Simulation summary

CuGa2PN4 (I-4) | DD-r2SCANH with spin-orbit coupling | calculated E_g: 2.69 eV
triclinic K5As2O4(N3)3 (P1, #1) | r2SCAN+rVV10 | calculated E_g: 4.17 eV
rhombohedral Ba3Cd2O3Se2 (R3m, #160) | DFT-HSE06 | calculated E_g: 2.80 eV
hexagonal LaLu3O6 (P63/m, #176) | r2SCANh | calculated E_g: 4.95 eV